Calculated properties

Task: estimate the r2SCAN+rVV10 result for an Au(111)/Al-ended V2AlC(0001) stack.
Answer: interlayer distance at the interface 2.21 angstrom

Q: What does r2SCAN+rVV10 give for a W(110)/AlF3(10−10) stack?
A: The interlayer distance at the interface is 2.11 angstrom.

Task: estimate the r2SCAN+rVV10 result for a Zn(0001)/LaAlO3(11−20) stack.
Answer: interlayer distance at the interface 2.35 angstrom

Q: What does r2SCAN+rVV10 give for a Sb(0001)/ZnO(11−20) stack?
A: The interlayer distance at the interface is 2.34 angstrom.

Q: What does r2SCAN+rVV10 give for an Al3Sc(111)/BeAl2O4(101) stack?
A: The interlayer distance at the interface is 1.47 angstrom.

Q: What does r2SCAN+rVV10 give for an Au(001)/MgF2(110) stack?
A: The interlayer distance at the interface is 2.20 angstrom.

Task: estimate the r2SCAN+rVV10 result for Re(0001) on CaMoO4(001) (scheelite structure) (remark: the interface didn't stay intact).
Answer: interlayer distance at the interface 1.05 angstrom

Task: estimate the r2SCAN+rVV10 result for a Bi(0001)/ZnF2(100) stack.
Answer: interlayer distance at the interface 2.70 angstrom

Q: What does r2SCAN+rVV10 give for TiN(001) on TiO2(100) (rutile structure)?
A: The interlayer distance at the interface is 2.06 angstrom.

Q: What does r2SCAN+rVV10 give for a Pd(001)/Nb2O5(111) stack?
A: The interlayer distance at the interface is 1.69 angstrom.

Q: What does r2SCAN+rVV10 give for NiAl(110) on Na2O(111) (antifluorite structure)?
A: The interlayer distance at the interface is 2.95 angstrom.

Q: What does r2SCAN+rVV10 give for a CuZn(110)/SrO(001) stack?
A: The interlayer distance at the interface is 2.80 angstrom.

Task: estimate the r2SCAN+rVV10 result for a Cr(110)/YOF(0001) stack.
Answer: interlayer distance at the interface 1.84 angstrom

Q: What does r2SCAN+rVV10 give for a Pt(001)/ZnAl2O4(001) stack?
A: The interlayer distance at the interface is 1.49 angstrom.

Task: estimate the r2SCAN+rVV10 result for a Ta(110)/Ta2O5(100) stack.
Answer: interlayer distance at the interface 1.58 angstrom

Q: What does r2SCAN+rVV10 give for an Al3Sc(111)/CaF2(110) stack?
A: The interlayer distance at the interface is 2.36 angstrom.

Q: What does r2SCAN+rVV10 give for a Ru(0001)/KCl(110) stack?
A: The interlayer distance at the interface is 2.70 angstrom.

Q: What does r2SCAN+rVV10 give for an Ir(111)/polar orthorhombic hafnia-type HfO2(210) stack?
A: The interlayer distance at the interface is 2.01 angstrom.

Q: What does r2SCAN+rVV10 give for a TiN(001)/LiCl(110) stack?
A: The interlayer distance at the interface is 2.33 angstrom.

Q: What does r2SCAN+rVV10 give for Cr(110) on La2SiO5(−101) (X1 oxyorthosilicate structure)?
A: The interlayer distance at the interface is 1.47 angstrom.

Task: estimate the r2SCAN+rVV10 result for a TiAl(101)/LaScO3(100) stack.
Answer: interlayer distance at the interface 0.99 angstrom

Q: What does r2SCAN+rVV10 give for a Re(0001)/LiCl(001) stack?
A: The interlayer distance at the interface is 2.95 angstrom.

Task: estimate the r2SCAN+rVV10 result for Ca(111) on YVO4(100) (zircon structure).
Answer: interlayer distance at the interface 1.01 angstrom

Q: What does r2SCAN+rVV10 give for an Al(111)/Ta2C(01−12) stack?
A: The interlayer distance at the interface is 1.89 angstrom.

Q: What does r2SCAN+rVV10 give for a Rh(001)/LiNbO3(11−20) stack?
A: The interlayer distance at the interface is 1.55 angstrom.

Q: What does r2SCAN+rVV10 give for Ca(111) on In2O3(110) (bixbyite structure) (remark: the interface didn't stay intact)?
A: The interlayer distance at the interface is -1.10 angstrom.

Task: estimate the r2SCAN+rVV10 result for a K(110)/Sn-ended CaSnO3(010) stack.
Answer: interlayer distance at the interface 1.56 angstrom

Q: What does r2SCAN+rVV10 give for a Bi(0001)/polar orthorhombic hafnia-type HfO2(100) stack?
A: The interlayer distance at the interface is 2.42 angstrom.

Q: What does r2SCAN+rVV10 give for Cr(110) on PtCoO2(01−12) (delafossite structure)?
A: The interlayer distance at the interface is 1.62 angstrom.

Task: estimate the r2SCAN+rVV10 result for a Rh(111)/NiSi(011) stack.
Answer: interlayer distance at the interface 1.66 angstrom

Q: What does r2SCAN+rVV10 give for Ti(0001) on YAlO3(100) (orthorhombic perovskite structure)?
A: The interlayer distance at the interface is 1.30 angstrom.

Q: What does r2SCAN+rVV10 give for an Au(001)/polar orthorhombic hafnia-type ZrO2(100) stack?
A: The interlayer distance at the interface is 2.23 angstrom.